According to GAM, an AgSn2Bi(001) slab (Cmcm, no. 63) (8.5 Å film) has a calculated band gap of 0.00 eV.